Relaxed structures from a DFT study of Sn on Ge's site in free-standing monolayer GeSe (puckered)

They can include metastable forms and reference structures, such as a clean host or a free molecule. Learned potentials proposed many of the starting structures, and made any amorphous part.

A slab (Ge49Se50Sn, charge -1, net moment 1 μB), relaxed in HSE06:
100
Lattice="18.9911 0 0 0 23.0254 0 0 0 19" pbc="T T F"
Ge 3.816 4.581 8.141
Ge 7.603 4.569 8.148
Ge 11.398 4.587 8.143
Ge 18.966 4.581 8.145
Ge 3.81 9.179 8.099
Ge 7.624 9.192 8.105
Ge 11.398 9.19 8.111
Ge 15.167 9.195 8.112
Ge 18.974 9.182 8.104
Ge 3.804 13.778 8.068
Ge 7.614 13.788 8.07
Ge 11.398 13.8 8.079
Ge 15.178 13.79 8.077
Ge 18.979 13.779 8.072
Ge 3.806 18.405 8.088
Ge 7.618 18.384 8.069
Ge 11.399 18.376 8.068
Ge 15.174 18.386 8.077
Ge 18.979 18.405 8.093
Ge 7.626 22.985 8.113
Ge 11.398 22.989 8.116
Ge 15.167 22.985 8.121
Se 9.501 2.834 8.247
Ge 15.187 4.572 8.156
Se 9.501 7.437 8.229
Se 13.292 7.435 8.233
Se 1.898 7.453 8.216
Se 5.71 7.456 8.221
Se 17.079 7.454 8.228
Se 5.698 12.047 8.179
Se 9.498 12.039 8.179
Se 13.294 12.037 8.183
Se 17.091 12.043 8.186
Se 1.898 12.05 8.183
Se 9.498 16.618 8.153
Se 13.294 16.615 8.156
Se 1.898 16.676 8.177
Se 5.694 16.66 8.165
Se 17.095 16.656 8.172
Se 9.508 21.232 8.199
Se 13.285 21.229 8.204
Se 17.076 21.248 8.208
Se 1.898 21.286 8.237
Se 5.711 21.255 8.199
Ge 3.818 23.008 8.191
Ge 18.965 23.006 8.19
Se 5.696 2.831 8.283
Se 13.292 2.834 8.253
Se 17.09 2.827 8.291
Se 1.897 2.882 8.281
Se 0.006 14.348 10.523
Se 3.795 14.347 10.519
Se 7.587 14.354 10.519
Se 11.393 14.36 10.528
Se 15.201 14.357 10.526
Se 3.803 18.939 10.547
Se 7.602 18.917 10.524
Se 11.393 18.918 10.524
Se 15.187 18.919 10.53
Se 7.624 0.504 10.57
Se 11.394 0.521 10.571
Se 15.163 0.504 10.579
Se 3.809 5.174 10.59
Se 7.596 5.161 10.592
Se 11.393 5.162 10.59
Se 15.193 5.166 10.6
Se 18.985 5.176 10.593
Se 3.797 9.749 10.55
Se 0.005 9.751 10.555
Se 7.594 9.77 10.553
Se 11.393 9.781 10.555
Se 15.194 9.773 10.56
Ge 1.903 11.505 10.638
Ge 5.682 11.507 10.636
Ge 9.485 11.51 10.639
Ge 13.299 11.509 10.643
Ge 17.11 11.505 10.642
Ge 1.903 16.102 10.624
Ge 5.681 16.099 10.617
Ge 9.481 16.089 10.613
Ge 13.302 16.088 10.616
Ge 17.111 16.096 10.624
Se 0 18.94 10.552
Ge 9.487 20.648 10.648
Ge 5.696 20.684 10.649
Se 3.885 0.419 10.663
Se 18.911 0.426 10.661
Ge 5.712 2.231 10.731
Ge 9.492 2.249 10.695
Ge 13.292 2.247 10.7
Ge 17.08 2.223 10.739
Ge 1.904 6.931 10.672
Ge 5.704 6.924 10.678
Ge 9.487 6.891 10.687
Ge 13.296 6.892 10.691
Ge 17.09 6.921 10.684
Ge 13.296 20.645 10.653
Ge 1.905 20.696 10.673
Ge 17.096 20.679 10.658
Sn 1.91 2.361 10.932
